Simulation summary

Within DFT (PBEsol), PdAu$_{3}$In(001) surface [Cmcm, #63] (7.9 Å thick layer) is found to have a vacuum work function of 4.87 eV.
As measured, Ni2Si (Pnma) has a work function of 4.94 eV. Ni$_{2}$Si(010) surface [Pmmn, #59] (9.4 Å thick layer) was studied in DFT (PBEsol), where its vacuum work function equals 5.05 eV.
Within DFT (r2SCAN), Ru$_{2}$CuO$_{6}$(100) surface [P4$_{2}$/mnm, #136] (9.0 Å thick layer) is found to have a vacuum work function of 6.28 eV.
Within SG4, a (100) film of SrPd$_{4}$Si$_{4}$ (~8 Å thick, indexed on the ordered crystal's axes, outermost Pd replaced by Ni) is found to have a vacuum work function of 4.11 eV.
Within DFT (PBEsol), Ti$_{7}$Rh(100) surface [Immm, #71] (4.6 Å thick layer) is found to have a vacuum work function of 3.65 eV.
Within r2SCAN+SOC, ScZrZn$_{2}$(110) surface [Fm$\bar{3}$m, #225] (7.0 Å thick layer) is found to have a vacuum work function of 4.06 eV.
A (001) film of MnSi2 (about 15 Å thick, with Au for the outermost Si) was studied in PBEsol+SOC, where its vacuum work function equals 4.91 eV.
CoTi$_{2}$Ge$_{2}$(100) surface [P4/mbm, #127] (6.1 Å thick layer) was studied in r2SCAN+rVV10, where its vacuum work function equals 4.22 eV.
Within hybrid DFT (HSE06), LaPdCuSn$_{2}$(010) surface [P2$_{1}$/m, #11] (8.9 Å thick layer) is found to have a vacuum work function of 4.10 eV.
TaRuFeAl(110) surface [F$\bar{4}$3m, #216] (8.5 Å thick layer) was studied in r2SCAN+rVV10, where its vacuum work function equals 4.83 eV.
Within DFT (PBEsol), the (001) surface of AuAg [Pmma] (15.0 Å film) is found to have a vacuum work function of 5.09 eV.
Within DFT (LDA), a sheet of Ga$_{4}$S$_{3}$Te$_{3}$ [Cm, #8] (2L) is found to have a vacuum work function of 4.97 eV.
In the lab, InAs (F-43m) shows a work function of 4.9 eV (single crystal, (110) face, n-type). Within DFT (LDA), B1 InAs(110) surface (12.0 Å thick layer) is found to have a vacuum work function of 4.85 eV.
Sn$_{2}$SbSe$_{4}$(100) surface [Fdd2, #43] (10.4 Å thick layer) was studied in DFT (PBEsol), where its vacuum work function equals 5.15 eV.
Within r2SCAN+SOC, a sheet of Ta$_{2}$S [P4/nmm, #129] (2L) is found to have a vacuum work function of 3.85 eV.
HfCoSi$_{3}$(100) surface [Cmmm, #65] (5.7 Å thick layer) was studied in DFT (PBEsol), where its vacuum work function equals 4.75 eV.